Task: estimate the rev-vdW-DF2 result for a free-standing 2D crystal of GaInS2 (P6_3mc) (layer number N = 1).
Answer: heat of formation -0.59 eV per atom

Task: estimate the HSE result for Cu2Ni2Co (P-3m1).
Answer: theoretical bandgap energy 0.00 eV

Task: estimate the HSE result for AgRbO2 (Pmmm).
Answer: unit-cell edge length a 3.027 Å, b-axis lattice constant 3.869 Å and lattice parameter c 6.033 Å

Q: What does rVV10 give for a neutral molybdenum-site vacancy (v_Mo) (site 2 of 2) in V2Mo2S7Se (P3m1) (periodic cell with 36 atoms)?
A: The average DOS within approximately ±0.4 eV of the Fermi level is 0.301 states/eV per atom, the spin polarisation in the vicinity of the Fermi level is -27.96 %, the total magnetization of the cell is 5.249 Bohr magnetons and the maximum site-projected spin moment is 0.796 Bohr magnetons.

Q: What does DSH give for a neutral Al-on-Y antisite in YInAlN3 (P21) (36-atom cell)?
A: The theoretical widest DOS gap near the Fermi level E_F is 3.353 eV and the theoretical E_LUMO − E_HOMO is 3.353 eV.

Task: estimate the GGA-PBEsol result for a thin film exposing the (11-20) face of Mo2TaC (approximately 8 Å thick, indexed in the ordered unit cell, with W on the outermost Mo sites).
Answer: E_vac − E_F 4.22 eV

Task: estimate the HSE result for the (010) surface of Nb5Ru6Pd (Immm) (10.1 Å film) (remark: doubtful: it includes the strain energy of another functional's geometry).
Answer: surface energy σ 2.44 J m-2

Task: estimate the SG4 result for Ti3Si4C7 (R3m) (remark: doubtful: it includes the strain energy of another functional's geometry).
Answer: heat of formation -0.11 eV per atom

Q: What does r²SCAN give for a neutral aluminum-on-copper antisite defect (Al_Cu) in Al6CuPdBa2 (R-3m) (periodic cell with 40 atoms)?
A: The average DOS within approximately ±0.4 eV of the Fermi level is 0.283 states/eV per atom.

Q: What does TM give for 3R-niobium diselenide (R3m)?
A: The average DOS within approximately ±0.4 eV of the Fermi level is 0.731 states/eV per atom.

Q: What does mBEEF give for a (001) film of BaIr4In6 (about 10 Å thick (on the ordered crystal's own axes), with Mg for the outermost In)?
A: The E_vac − E_F is 3.29 eV.

Task: estimate the HSE result for a (11-20) slab of Sc2N (R-3m) (t_film = 4.8 Å) (remark: doubtful: it includes the strain energy of another functional's geometry).
Answer: surface energy σ 1.79 J m-2

Q: What does HSE give for a (101) slab of Zn4Au5Ge (P4/mmm) (t_film = 12.5 Å) (remark: doubtful: it includes the strain energy of another functional's geometry)?
A: The surface energy σ is 0.95 J m-2.

Task: estimate the HSE result for vacancy-ordered double perovskite potassium hexachlorotitanate.
Answer: theoretical widest DOS gap near the Fermi level E_F 3.430 eV and theoretical E_LUMO − E_HOMO 3.430 eV

Task: estimate the HSE result for a neutral mercury-on-cadmium antisite defect (Hg_Cd) (site 1 of 2) in HgCd3Se4 (Pmc2_1) (periodic cell with 32 atoms).
Answer: average outward displacement of the defect's nearest neighbors 0.012 Å and largest displacement magnitude among host-lattice atoms 0.014 Å

Q: What does r²SCAN give for a nitrogen-on-sulfur substitution (N_S) in Sc2GeS (R-3m) (1-in-7 replacement)?
A: The average DOS within approximately ±0.4 eV of the Fermi level is 0.340 states/eV per atom.

Q: What does HISS give for a neutral Rh vacancy in CaRhGe2 (C2/m) (32-atom cell)?
A: The average DOS within approximately ±0.4 eV of the Fermi level is 0.347 states/eV per atom.

Q: What does MACE-MPA-0 (machine-learned potential) give for a neutral oxygen-site vacancy (V_O) in Ba3SeO6 (R-3) (30-atom host supercell, chemical potentials taken from the elemental phases)?
A: The ΔE_f is 2.57 eV.

Q: What does GGA-PBEsol give for a (11-20) slab of HfBeSi (P6_3/mmc) (t_film = 3.7 Å)?
A: The surface energy σ is 2.43 J m-2.

Task: estimate the GW (G0W0 from r2SCAN) result for a titanium-on-zinc substitution (Ti_Zn) in zinc telluride (1-in-16 replacement).
Answer: theoretical E_LUMO − E_HOMO 0.921 eV

Task: estimate the HSE result for HfTi3O8 (Cm).
Answer: unit-cell edge length a 10.55 Å, b-axis lattice constant 3.832 Å and lattice parameter c 7.622 Å

Task: estimate the HSE result for a (11-20) slab of lanthanum fluorosulfide (P-6m2) (t_film = 8.2 Å).
Answer: CBM depth below vacuum 2.99 eV

Task: estimate the r²SCAN result for a (010) slab of GaCa2Si (Amm2) (t_film = 8.8 Å).
Answer: mean distance to the closest neighbouring atom 2.763 Å, film thickness t from the outermost nuclear positions 6.615 Å and shortest nearest-neighbor distance 2.444 Å

Q: What does HSE give for Ti6O11Cl (Cm) (two dopants in close proximity) (remark: doubtful: the moment doesn't fit the electron count, so bands are partly filled on this k-mesh)?
A: The theoretical widest DOS gap near the Fermi level E_F is 1.896 eV, the theoretical E_LUMO − E_HOMO is 0.000 eV, the total magnetization of the cell is 1.25 Bohr magnetons and the maximum site-projected spin moment is 0.303 Bohr magnetons.